First-principles data

LDA predicts that an ultrathin sheet of SnPtSe4 (space group P2/m, No. 10) (1L) has an electron affinity (EA) of 4.82 eV.